* CdHg2S3 in I-4m2, neutral Hg vacancy, 30-atom cell: r2SCAN (remark: doubtful: the moment doesn't fit the electron count, so bands are partly filled on this k-mesh) calculated widest gap near the Fermi level 0.636 eV, calculated gap between filled and empty levels 0.000 eV